DFT results

At the hybrid DFT (HSE06) level, Br on As's site in zinc-blende InAs [F-43m] (charge +2) shows a diagonal element of the isotropic on-site force-constant matrix of Br of 2.0 eV/Å².